Simulation summary

[r2SCAN+D4] orthorhombic boron fluoride oxide (BOF) in No. 31: computed E_g (freestanding monolayer) = 9.91 eV